r2SCAN predicts that vanadium at the Zr position in ZrMoS4 (P-6m2) (sublattice concentration 1/4) (remark: doubtful: it includes the strain energy of another functional's geometry) has a substitution energy E_sub of 1.40 eV.
r2SCAN predicts that O at the N position (O_N) (next to 4 In and 2 Y) in YIn3N4 (Pm-3m) (sublattice concentration 1/16) (remark: doubtful: it includes the strain energy of another functional's geometry) has a substitution energy E_sub of -3.04 eV.
LDA gives F at the O position (F_O) (next to 2 Ge and 1 Si) in ordered Ge0.5Si0.5O2 (Cmmm) (sublattice concentration 1/16) (remark: doubtful: it includes the strain energy of another functional's geometry) a substitution energy E_sub of 2.23 eV.
PET-OMAD-S+D3(BJ) (machine-learned potential) predicts that Ge substituting for In (site 2 of 5) in In5PAs4 (Cm) (1 in 15) has a substitution energy E_sub of 0.57 eV.